Simulation summary

We ran DFT-r2SCAN on CaPd4Ga6 (P-6m2) and found that its density of states within about 0.4 eV of the Fermi level is 0.332 states/eV per atom.

When Ba2Ga2SnGeSb6 (Pm) is calculated with MS2, the density of states within about 0.4 eV of the Fermi level is 0.214 states/eV per atom.

When the point defect Al_Sn in Ti3Sn (Pm-3m) (on 1 of 8 sublattice sites) is calculated with DFT-PBEsol, the density of states within about 0.4 eV of the Fermi level is 1.426 states/eV per atom.

When Hf2CrSi2 (P4/mbm) is calculated with DFT-r2SCAN, the density of states within about 0.4 eV of the Fermi level is 0.451 states/eV per atom.